Calculations on a monoclinic Al1 Au2 Ca2(100) slab [C2/c] (thickness t = 14.8 Å) with r2SCAN-L yield a computed band gap of 0.00 eV.